First-principles data

According to r2SCAN+rVV10, HNMe2 adsorbed on α-quartz SiO2(10-10) with 7.6 vicinal silanols per nm² (coverage 0.76 per nm², intact) (remark: at best metastable, as a reacted form is lower in r2SCAN+rVV10) has a shortest H···N hydrogen-bond distance (surface O-H donor) of 1.36 Å and a largest Δr(C–N) upon adsorption of 0.019 Å.